crystal & space group & theory & result \\
\hline
RbBrF6 & R-3 & DFT (r2SCAN) & theoretical band gap 4.29 eV \\
tetragonal MgPd$_4$Zn$_2$Sn intermetallic & P4/mmm & DFT (r2SCAN) & plasma frequency 6.74 eV; rms Fermi velocity 8.72 ×10⁵ m/s; resistivity times mean free path 9.74 ×10⁻¹⁶ Ω m²; lowest plasma frequency 6.07 eV; highest plasma frequency 7.05 eV; resistivity times mean free path along best axis 9.05 ×10⁻¹⁶ Ω m² \\
RhPd2Cu & R3m & DFT (r2SCAN) & unscreened plasma energy of free electrons 6.19 eV; least unscreened plasma energy over polarisations 5.55 eV; lowest plasmon 8.48 eV; plasmonic quality −ε1/ε2 at 633 nm 0.61; sunlight absorbed by an opaque piece 27 %; daylight through a 10 nm film 18 % \\
Heusler ScNi2Sn & Fm-3m & DFT (r2SCAN) & permittivity at 633 nm (ε1) -4.1; permittivity at 633 nm (ε2) 19 \\